Simulation summary

1. NiPt2 (#12): r2SCAN states at Fermi level with spin-orbit coupling 0.80 per eV per atom, cohesive energy with spin-orbit coupling 5.03 eV/atom